First-principles data

With RPBE//r2SCAN+rVV10, we obtain for the etch step (*Ge)2GeH2 → the surface without it + GeH2(g) (GeH2 leaving; once the site has reacted with 1 H2) on Ge(100)-(2×1), with one H on each dimer atom (1.28 nm² cell) (remark: r2SCAN+rVV10 missed its lab check on barriers; a lower path may exist; no saddle was found) a kinetic barrier of 2.68 eV. With RPBE//rev-vdW-DF2, we obtain for the reaction Ni(EtCp)2* → Ni(EtCp)* + (EtCp)* on Al/Ni-terminated NiAl(110) precovered with 4.9 C2H5 per nm² (1.64 nm² cell) (remark: only an estimate, as no saddle converged; the clean surface's value is doubtful) a change in transition-state energy from the clean surface, with both energies relative to the gas of 2.01 eV. Calculations on adsorbed CH3 on the Si-terminated (10-12) surface of NbSi2 at a preadsorbed Si coverage of 11.7 atoms nm⁻² (cell cross-section 1.53 nm^2) with RPBE//rev-vdW-DF2 (remark: the same calculation in rev-vdW-DF2 missed its lab check on clean surfaces; the layer has a lower arrangement that the search missed) yield an adsorption energy (negative values indicate binding) of -2.33 eV and a change in adsorbate binding energy from the clean surface (positive = weakened, negative = strengthened) of -0.30 eV. With ωB97M-V/C-PCM//B3LYP-D4, we obtain for Si-N bond breaking by H2O, with assistance from H3PO4, in the water-solvated SiF3-NHBH2 cluster model of SiBN (3 added explicit waters, c(etchant) = 1 mol/L, along the associative path) (remark: this method missed its lab check; no saddle was found, so a constrained structure stands in for it) a ΔG‡(TS1) vs. separated reactants (Si–O formation, 25 °C) of 60.8 kJ mol⁻¹. Calculations on manganese substituting for silicon in Ni3Si [Pm-3m] (chemical potentials bounded by the elemental phases or spontaneous vacancy formation, competing compounds not considered) with r²SCAN (remark: not checked against measurements) yield a heat of solution of bulk manganese at the Ni-rich limit of -0.35 eV and a heat of solution of bulk manganese at the Si-rich limit of 1.39 eV. Calculations on a Zn atom (bonded to 4 O; to 5 O without the defect; 2.25 Å from the defect) at interstitial H (charge -1; as a hydroxyl; nearest metals Zn at 2.2 Å, In at 2.4 Å, In at 2.5 Å, In at 2.7 Å and In at 3.1 Å) in amorphous In-Zn-O with In:Zn = 5:1 with r²SCAN (remark: such values missed their lab check; a learned potential made the glass; the structure isn't a minimum in HSE06; it may ionize in a larger cell; metals trap two of the electrons, and in HSE06 such forms are almost never as stable as charge +1; includes a lasting rearrangement of the glass) yield a C_Q(⁶⁷Zn) of 27.6 MHz and a quadrupole asymmetry parameter η of 0.43. With ωB97M-V/SMD//B3LYP-D4, we obtain for the aqueous cleavage of the Si-N bond of Si(OSiH3)3-NHSiH3 (a cluster model of silicon oxynitride) by HF2⁻ with NH4⁺ (3 further explicit waters, etchant at 1 mol/L, its parts already together, associative path) (remark: this method missed its lab check; ωB97M-V's Si-N barriers are far below those from measured etch rates) a Δ‡G at 25 °C (greatest increase from the reactants or any preceding local minimum) of 51.8 kJ mol⁻¹ and a log10 of the per-bond transition state theory rate in s⁻¹ at 25 °C with 1 M preformed etchant complex of 3.7. With RPBE on rescaled r2SCAN geometries, we obtain for an unsupported (100) film with a thickness of 0.9 nm, made of HfN [Fm-3m] (conduction along [001] at 300 K, 4 atomic planes thick) (remark: not checked against measurements) a ballistic conductance per unit width at E − EF = -0.2 eV of 9.26 G₀/nm, a ballistic conductance per unit width at E − EF = -0.1 eV of 10.6 G₀/nm, a ballistic conductance per unit width at E − EF = +0.1 eV of 12.0 G₀/nm and a ballistic conductance per unit width at E − EF = +0.2 eV of 12.8 G₀/nm. Calculations on the reaction Si-H* + SiH2(NEt2)2 → Si-NEt2* + SiH3(NEt2) (ligand's swap with surface hydrogen) on Si(100)-(2×1), with one H on each dimer atom (1.18 nm² cell) with HSE06-D3(BJ)//r2SCAN+rVV10 (remark: not checked against measurements; a higher saddle may lie on the way; a lower path may exist; crowded by its periodic images) yield an activation energy from the adsorbed state of 1.18 eV, an ETS relative to the separated reactants of 0.40 eV, a reverse barrier from the adsorbed products of 0.96 eV and an overall energy barrier including desorption (largest rise from any state to a subsequent one) of 1.18 eV. Calculations on substitutional hydrogen on an oxygen site (H_O) in amorphous SnO2 (H attached to Sn (1.78 Å) and a second Sn (2.04 Å), 2.35 Å from the closest O, charge state q = 0) with r²SCAN (remark: a learned potential made the glass) yield a Bader charge of H of -0.40 e. With r²SCAN, we obtain for an ordered alloy with Ni substituting for 1 of 16 W atoms in W [Im-3m] (uncharged W15Ni ordered cell, symmetry Pm-3m, pulled along [100] under uniaxial stress) a strain energy at 13.5% tensile strain of 219.8 meV per atom, a strain energy at 15% tensile strain of 254.6 meV per atom and a strain energy at 17.5% tensile strain of 309.4 meV per atom. Calculations on a 5-atom zinc nucleus on the graphene surface (unreacted with the surface) with r2SCAN+rVV10 (remark: this method missed its lab check; a larger cell may hold a lower, longer shape) yield an energy of the heaped or upright form relative to the flat-lying form of -0.41 eV.